Calculated properties

We ran LAK on r2SCAN geometries on an O atom (bonded to 4 In; 3.99 Å from the defect) at an O vacancy (charge +2; the missing O was bonded to 4 In; nearest metals In at 2.4 Å, In at 2.4 Å, In at 2.5 Å, In at 2.6 Å and Zn at 3.7 Å) in amorphous oxide of In and Zn in the atomic ratio 5:1 (remark: such values missed their lab check; a learned potential made the glass) and found that its C_Q (e²qQ/h) of ¹⁷O is 2.53 MHz.
We ran HSE06 on r2SCAN geometries on an O atom (bonded to 3 In and 1 Zn; 3.76 Å from the defect) at interstitial H (charge -1; as H on metal; nearest metals Zn at 1.7 Å, In at 1.9 Å, Zn at 2.2 Å, In at 2.5 Å and Zn at 2.9 Å) in amorphous oxide of In and Zn in the atomic ratio 1:3 (remark: such values missed their lab check; a learned potential made the glass; usually not the lowest form at this charge) and found that its C_Q (e²qQ/h) of ¹⁷O is 2.24 MHz.
We ran DFT (r2SCAN) on an O atom (bonded to 2 In and 1 Zn; 3.39 Å from the defect) at an O vacancy (charge 0; the missing O was bonded to 3 In and 1 Ga; nearest metals Ga at 1.5 Å, In at 2.2 Å, In at 2.2 Å, In at 2.8 Å and In at 3.6 Å) in amorphous indium gallium zinc oxide with an atomic ratio of In:Ga:Zn = 10:1:1 (remark: such values missed their lab check; a learned potential made the glass; the structure isn't a minimum in HSE06; includes a lasting rearrangement of the glass) and found that its C_Q (e²qQ/h) of ¹⁷O is 3.72 MHz and its asymmetry parameter of the nuclear quadrupole interaction is 0.42.
When an O atom (bonded to 2 Ga and 1 Zn; 3.85 Å from the defect) (the lower in coupling of 2 such) at interstitial H (charge +1; as a hydroxyl; nearest metals Zn at 2.4 Å, Zn at 2.5 Å, Ga at 2.6 Å, Zn at 2.7 Å and Ga at 3.0 Å) in amorphous oxide of Ga and Zn in the atomic ratio 2:1 is calculated with HSE06 on r2SCAN geometries (remark: such values missed their lab check; a learned potential made the glass; includes a lasting rearrangement of the glass; the sign means little, as η is near 1), the C_Q (e²qQ/h) of ¹⁷O is -3.07 MHz.
We ran HSE06 on r2SCAN geometries on an O atom (bonded to 2 In and 2 Zn; 3.89 Å from the defect) at interstitial H (charge +1; as a hydroxyl; nearest metals Zn at 2.3 Å, Zn at 2.4 Å, Zn at 2.5 Å, Zn at 2.6 Å and Zn at 3.1 Å) in amorphous oxide of In and Zn in the atomic ratio 1:5 (remark: such values missed their lab check; a learned potential made the glass) and found that its C_Q (e²qQ/h) of ¹⁷O is 2.44 MHz.
We ran HSE06 on r2SCAN geometries on an O atom (bonded to 2 In and 1 Ga; 2.88 Å from the defect) at an O vacancy (charge +2; the missing O was bonded to 4 In; nearest metals In at 2.5 Å, In at 2.6 Å, In at 2.7 Å, In at 2.8 Å and Ga at 2.9 Å) in amorphous oxide of In and Ga in the atomic ratio 3:1 (remark: such values missed their lab check; a learned potential made the glass) and found that its C_Q (e²qQ/h) of ¹⁷O is 6.26 MHz.
We ran HSE06 on r2SCAN geometries on an O atom (bonded to 3 In and 1 Ga; 2.84 Å from the defect) at interstitial H (charge -1; as H on metal; nearest metals Zn at 1.8 Å, In at 1.8 Å, Zn at 3.2 Å, Ga at 3.4 Å and Ga at 3.7 Å) in amorphous indium gallium zinc oxide with an atomic ratio of In:Ga:Zn = 4:1:1 (remark: such values missed their lab check; a learned potential made the glass; usually not the lowest form at this charge; includes a lasting rearrangement of the glass; the sign means little, as η is near 1) and found that its C_Q (e²qQ/h) of ¹⁷O is 2.95 MHz.
When an O atom (bonded to 2 Ga and 1 Zn; 3.96 Å from the defect) (the higher in coupling of 2 such) at interstitial H (charge -1; as a hydroxyl; nearest metals Ga at 2.5 Å, Zn at 2.5 Å, In at 3.0 Å, In at 3.0 Å and Ga at 3.0 Å) in amorphous indium gallium zinc oxide with an atomic ratio of In:Ga:Zn = 1:3:6 is calculated with DFT (r2SCAN) (remark: such values missed their lab check; a learned potential made the glass; it may ionize in a larger cell; metals trap two of the electrons, and in HSE06 such forms are almost never as stable as charge +1), the C_Q (e²qQ/h) of ¹⁷O is 5.45 MHz and the asymmetry parameter of the nuclear quadrupole interaction is 0.42.
When an O atom (bonded to 3 Ga; 2.64 Å from the defect) at an O vacancy holding one H (charge +1; as H on metal; the missing O was bonded to 2 Ga and 1 Zn; nearest metals Ga at 1.8 Å, Zn at 2.0 Å, Ga at 3.1 Å, Ga at 3.5 Å and Zn at 3.6 Å) in amorphous oxide of Ga and Zn in the atomic ratio 1:1 is calculated with DFT (r2SCAN) (remark: such values missed their lab check; a learned potential made the glass), the C_Q (e²qQ/h) of ¹⁷O is 4.18 MHz and the asymmetry parameter of the nuclear quadrupole interaction is 0.33.
We ran HSE06 on r2SCAN geometries on an O atom (bonded to 3 In and 1 Ga; 2.91 Å from the defect) at an O vacancy (charge 0; the missing O was bonded to 1 In and 2 Ga; nearest metals In at 1.6 Å, Ga at 1.8 Å, Ga at 2.1 Å, In at 2.9 Å and In at 3.6 Å) in amorphous indium gallium zinc oxide with an atomic ratio of In:Ga:Zn = 2:3:1 (remark: such values missed their lab check; a learned potential made the glass) and found that its C_Q (e²qQ/h) of ¹⁷O is 1.98 MHz.
When an O atom (bonded to 4 In at 2.12 to 2.38 Å) in amorphous oxide of In and Zn in the atomic ratio 2:1 (undefected host, quenched structure no. 5) is calculated with r2SCAN with semicore states (remark: such values missed their lab check; a learned potential made the glass), the C_Q (e²qQ/h) of ¹⁷O is 2.58 MHz.
We ran r2SCAN with semicore states on an O atom (bonded to 1 In and 2 Ga at 1.85 to 2.13 Å) in amorphous In-Ga-Zn oxide (In:Ga:Zn = 1:4:1) (defect-free, quenched sample 4) (remark: such values missed their lab check; a learned potential made the glass) and found that its C_Q (e²qQ/h) of ¹⁷O is 5.51 MHz.
We ran DFT (r2SCAN) on an O atom (bonded to 3 In and 1 Ga; 2.79 Å from the defect) at an O vacancy holding two H (charge 0; as two H on metals; the missing O was bonded to 1 In and 2 Ga; nearest metals Ga at 2.0 Å, In at 2.0 Å, Ga at 2.4 Å, Ga at 3.0 Å and Ga at 3.2 Å) in amorphous oxide of In and Ga in the atomic ratio 1:5 (remark: such values missed their lab check; a learned potential made the glass) and found that its C_Q (e²qQ/h) of ¹⁷O is 3.30 MHz and its asymmetry parameter of the nuclear quadrupole interaction is 0.57.
We ran DFT (r2SCAN) on an O atom (bonded to 2 In and 2 Zn; 2.98 Å from the defect) at an O vacancy (charge 0; the missing O was bonded to 2 In and 2 Zn; nearest metals In at 1.5 Å, Zn at 1.9 Å, Zn at 2.4 Å, In at 2.5 Å and Zn at 2.9 Å) in amorphous oxide of In and Zn in the atomic ratio 1:2 (remark: such values missed their lab check; a learned potential made the glass; includes a lasting rearrangement of the glass) and found that its C_Q (e²qQ/h) of ¹⁷O is 3.28 MHz and its asymmetry parameter of the nuclear quadrupole interaction is 0.62.
When an O atom (bonded to 3 Ga; 3.43 Å from the defect) at interstitial H (charge -1; as H on metal; nearest metals Ga at 1.5 Å, Ga at 2.5 Å, Ga at 2.8 Å, Ga at 3.2 Å and Ga at 3.4 Å) in a-Ga<sub>2</sub>O<sub>3</sub> is calculated with HSE06 on r2SCAN geometries (remark: such values missed their lab check; a learned potential made the glass; usually not the lowest form at this charge), the C_Q (e²qQ/h) of ¹⁷O is 5.50 MHz.
When an O atom (bonded to 2 In and 1 Ga; 2.05 Å from the defect) at an O vacancy (charge +2; the missing O was bonded to 2 In and 2 Ga; nearest metals Ga at 2.0 Å, Ga at 2.1 Å, In at 2.4 Å, In at 2.5 Å and Ga at 3.2 Å) in amorphous oxide of In and Ga in the atomic ratio 1:1 is calculated with HSE06 on r2SCAN geometries (remark: such values missed their lab check; a learned potential made the glass), the C_Q (e²qQ/h) of ¹⁷O is 6.46 MHz.
We ran LAK on r2SCAN geometries on an O atom (bonded to 2 In and 1 Ga; to 3 In and 1 Ga without the defect; 2.59 Å from the defect) at an O vacancy (charge +2; the missing O was bonded to 2 In and 1 Ga; nearest metals Ga at 1.8 Å, In at 2.4 Å, In at 2.6 Å, Zn at 3.2 Å and In at 3.5 Å) in amorphous indium gallium zinc oxide with an atomic ratio of In:Ga:Zn = 5:1:6 (remark: such values missed their lab check; a learned potential made the glass) and found that its C_Q (e²qQ/h) of ¹⁷O is -5.21 MHz.
When an O atom (bonded to 1 In and 3 Zn at 1.99 to 2.18 Å) in amorphous In-Zn oxide (In:Zn = 1:1) (defect-free, quenched sample 6) is calculated with LAK on r2SCAN geometries (remark: such values missed their lab check; a learned potential made the glass), the C_Q (e²qQ/h) of ¹⁷O is 3.13 MHz.
We ran DFT (r2SCAN) on an O atom (bonded to 1 In and 2 Ga; 2.84 Å from the defect) at an O vacancy holding two H (charge 0; as two H on metals; the missing O was bonded to 1 In, 1 Ga and 1 Zn; nearest metals Zn at 1.8 Å, Ga at 2.1 Å, In at 2.6 Å, Ga at 3.1 Å and Ga at 3.2 Å) in amorphous indium gallium zinc oxide with an atomic ratio of In:Ga:Zn = 1:2:1 (remark: such values missed their lab check; a learned potential made the glass) and found that its C_Q (e²qQ/h) of ¹⁷O is 5.57 MHz and its asymmetry parameter of the nuclear quadrupole interaction is 0.35.
We ran HSE06 on r2SCAN geometries on an O atom (bonded to 1 In, 1 Ga and 2 Zn; 2.47 Å from the defect) at interstitial H (charge -1; as H on metal; nearest metals In at 1.9 Å, In at 2.0 Å, Zn at 2.3 Å, Zn at 2.8 Å and In at 3.2 Å) in amorphous indium gallium zinc oxide with an atomic ratio of In:Ga:Zn = 3:1:2 (remark: such values missed their lab check; a learned potential made the glass; usually not the lowest form at this charge) and found that its C_Q (e²qQ/h) of ¹⁷O is 2.38 MHz.
We ran r2SCAN with semicore states on an O atom (bonded to 3 In and 1 Zn at 2.03 to 2.30 Å) in amorphous indium gallium zinc oxide with an atomic ratio of In:Ga:Zn = 3:1:1 (undefected host, quenched structure no. 7) (remark: such values missed their lab check; a learned potential made the glass) and found that its C_Q (e²qQ/h) of ¹⁷O is 3.42 MHz.
We ran HSE06 on r2SCAN geometries on an O atom (bonded to 2 In and 1 Zn; 2.92 Å from the defect) at interstitial H (charge -1; as a hydroxyl; nearest metals Zn at 2.4 Å, In at 2.5 Å, Zn at 2.6 Å, Zn at 3.0 Å and In at 3.0 Å) in amorphous indium gallium zinc oxide with an atomic ratio of In:Ga:Zn = 2:1:2 (remark: such values missed their lab check; a learned potential made the glass; it may ionize in a larger cell; metals trap two of the electrons, and in HSE06 such forms are almost never as stable as charge +1; includes a lasting rearrangement of the glass) and found that its C_Q (e²qQ/h) of ¹⁷O is -3.06 MHz.
We ran HSE06 on r2SCAN geometries on an O atom (bonded to 4 Ga; 2.77 Å from the defect) at an O vacancy holding one H (charge +1; as H on metal; the missing O was bonded to 1 In and 2 Ga; nearest metals Ga at 1.8 Å, Ga at 1.9 Å, In at 2.1 Å, Ga at 3.0 Å and Ga at 3.3 Å) in amorphous oxide of In and Ga in the atomic ratio 1:2 (remark: such values missed their lab check; a learned potential made the glass) and found that its C_Q (e²qQ/h) of ¹⁷O is -3.05 MHz.
When an O atom (bonded to 1 In and 2 Ga; 3.82 Å from the defect) at two interstitial H from a split H2 (charge 0; as one H on metal and a hydroxyl; the metals nearest to either H are Zn at 1.7 Å, Zn at 1.7 Å, Zn at 2.3 Å, Ga at 2.4 Å and Ga at 2.6 Å) in a-InGaZnO<sub>4</sub> (low density, 5.53 g/cc) is calculated with DFT (r2SCAN) (remark: such values missed their lab check; a learned potential made the glass), the C_Q (e²qQ/h) of ¹⁷O is 5.47 MHz and the asymmetry parameter of the nuclear quadrupole interaction is 0.54.